Calculated properties

C22H18B2 (P2_1/c, no. 14) by HSE06+D3 → shortest bond length from H to its first coordination sphere 1.082 Å, largest H–ligand distance in the first coordination shell 1.095 Å